DFT results

GGA-PBEsol run on DyTaO4 (P2/c), +2% biaxial strain in the (010) plane finished: longest distance from Dy to its first shell of neighbours = 2.485 Å, strain normal to the (010) plane = -1.859 %